First-principles data

An O atom (in Cl3H2HfO3Zr; bonded to Hf and Zr) of the adsorbed product of the step Zr-O-H* + HfCl4 → Zr-O-HfCl3* + HCl (earlier: ZrCl4 binds at O-H and loses Cl as HCl, then H2O replaces the grafted group's Cl with OH, releasing HCl (three times)) on α-cristobalite SiO2(101) with 4.9 Q³ silanols/nm² (θ = 0.61 nm⁻²) was studied in HSE06 ΔSCF on r2SCAN+rVV10 geometries (remark: its lab check passed, but had no case like this; the product may have lower forms), where its O 1s binding energy (referenced to the vacuum level of the adsorbate-free surface, calibrated to one measured line) equals 536.42 eV and its O 1s core-level shift with respect to the substrate line equals -1.53 eV.